Calculated properties

compound	symmetry	case	theory	remark	result
Al(acetylacetonato)(CH3)2 on a (10-11)-oriented Ru substrate	-	acac: acetylacetonate	r2SCAN+rVV10//rev-vdW-DF2	the same calculation in rev-vdW-DF2 missed its lab check	adsorption energy (negative if bound) -3.60 eV; formation energy (against Al(s), CH4(g), H2O(g) and H2(g)) 1.77 eV
gas-phase dissociation InMe(OAc)⁺ → In(OAc) + CH3⁺	-	-	ωB97M-V//ωB97X-D3(BJ)	not checked against measurements	dissociation energy at 0 K 4.03 eV
the reaction SiO* → O* + Si* on Al/Co-terminated CoAl(110)	-	-	harmonic transition-state theory on rev-vdW-DF2	this method missed its lab check on barriers	log10 of the forward rate constant in s⁻¹ (200 °C) 8.7; log10 of the forward rate constant in s⁻¹ (300 °C) 9.4; log10 of the forward rate constant in s⁻¹ (400 °C) 9.9; log10 of the backward rate constant in s⁻¹ (300 °C, per site at unit coverages) 9.3; log10 of the reaction probability per collision from the gas (300 °C) 0.0
InGaZnO4	P2/m	vacancy of In next to a vacancy of O, Ga and Zn ordered in rows, charge 0, spin 1/2, on the In site with 6 O at a mean 2.19 Å and the O site with 3 In and 1 Zn at a mean 2.12 Å, about Cs symmetry, nucleus: In with 6 O at 2.12 to 2.28 Å, 3.99 Å from the atom with the most spin, mean of 2 alike	r2SCAN on HSE06 geometries	the isotropic part lacks core polarization	isotropic ¹¹⁵In hyperfine coupling a -8.32 MHz; axial ¹¹⁵In hyperfine coupling b (A∥ = a + 2b) 0.21 MHz